| formula | space group | case | method | remark | result |
|---|---|---|---|---|---|
| Fe6IrGa | R-3m | neutral Fe-on-Ga antisite, 32-atom cell, from the pure elements | r²SCAN | - | E_form 0.02 eV |
| orthorhombic InS | Pnnm, No. 58 | - | r²SCAN | - | compression modulus 29 GPa |
| FeBiO4 | I41md | - | SevenNet-0 (machine-learned potential) | without LO-TO splitting | highest-frequency Γ mode without LO–TO splitting 623 cm⁻¹ |
| CuAgPS4 | I-4, No. 82 | neutral Ag vacancy, 35-atom simulation cell | r2SCAN+D4 | - | electronic density of states near the Fermi level (within about 0.4 eV) 0.593 states/eV per atom |
| SnGeC4Si2 | I-4, No. 82 | - | GFN1-xTB (tight binding) | - | G_Hill 111.7 GPa; Young's modulus (Voigt–Reuss–Hill average) 278.3 GPa; elastic stiffness constant C11 283.4 GPa; elastic stiffness constant C12 132.5 GPa; elastic stiffness constant C13 131.1 GPa; elastic stiffness constant C33 287.9 GPa |
| B-Ta2O5 | C2/c | - | r²SCAN | - | Ta–neighbour distance averaged over the 6 closest atoms 2.004 angstrom |
| BaO6Cl2 | Fdd2 | (010) surface, 6.7 Å film | HSE | - | E_surf 0.17 J m-2 |
| Mo2NbS2Se4 | Cm, No. 8 | - | OFR2 | - | electronic density of states near the Fermi level (within about 0.2 eV) 0.396 states/eV per atom |
| RhZrP | Pnma, No. 62 | - | r²SCAN | - | unit cell dimension a 6.516 angstrom; b 3.800 angstrom; lattice parameter c 7.407 angstrom |
| NbVO4(110) surface | C2/m, No. 12 | film thickness 11.0 Å | vdW-DF | - | magnetization M 0.33 μB per atom |
| B5P2AsSb2 | C2, No. 5 | - | HSE | doubtful: it includes the strain energy of another functional's geometry | E_form -0.04 eV per atom |
| Cr2Ti | Fd-3m, No. 227 | Zr-on-Cr substitution, sublattice concentration 1/16 | PET-OMat-S (machine-learned potential) | - | substitution energy E_sub 1.72 eV |
| SrPb2O2Cl2 | C2/m | - | HISS | doubtful | hole effective mass (harmonic mean over directions) 2.440 mₑ |
| Mn4HfAs2 | P4_2/mnm, No. 136 | - | GGA-PBEsol | - | unit cell dimension a 6.938 angstrom; lattice parameter c 3.741 angstrom; volumetric mass density 10.11 g/cm^3; mean nearest-neighbor separation 2.371 angstrom; minimum interatomic distance 2.299 angstrom |
| ScGa4YN6 | C2/m, No. 12 | - | r²SCAN | - | CBM effective mass 0.17 mₑ |
| RuK2Cl4Br2(101) surface | I4/mmm, No. 139 | film thickness 11.4 Å | GGA-PBEsol | - | vacuum work function 5.60 eV |
| InAg3(100) surface | I4/mmm, No. 139 | film thickness 6.2 Å | HSE | - | electronic density of states near the Fermi level (within about 0.2 eV) 0.249 states/eV per atom |
| rhombohedral perovskite AlLaO3 | - | Rh-on-Al substitution, sublattice concentration 1/8 | r²SCAN | - | unit cell dimension a 5.411 angstrom; lattice parameter c 13.15 angstrom; mean distance between the dopant and its 6 nearest neighbours 2.012 angstrom; ΔV_atom/V_atom 1.928 % |
| RuPdFe2Nb12 | Fm-3, No. 202 | - | SevenNet-l3i5 (machine-learned potential) | - | E_form -0.10 eV per atom |
| FeGaN2 | P-4m2, No. 115 | - | MACE-MPA-0 (machine-learned potential) | doubtful: the cell and its end members may not have kept one structure | mixing enthalpy with respect to F-43m GaN and F-43m FeN 229.6 meV atom⁻¹ |
| Pb2Mg2Se3Te | P1, No. 1 | neutral Mg on the Pb site (next to 5 Se and 1 Te), supercell size: 32 atoms, reference: pure elements | r²SCAN | - | E_form -1.29 eV |
| AgPd2Ti2(100) surface | P4/mbm, No. 127 | film thickness 11.1 Å | r2SCAN+D3(BJ)-ATM | - | electronic density of states near the Fermi level (within about 0.2 eV) 1.156 states/eV per atom |
| WMoZrO8 | Cm, No. 8 | - | HSE | - | computed E_g 4.17 eV |
| Sn3Pb4S5Se2 | Cm, No. 8 | neutral S on the Pb site (site 1 of 4), 42-atom simulation cell | HSE | - | computed energy separation between the highest filled and lowest empty states 0.000 eV |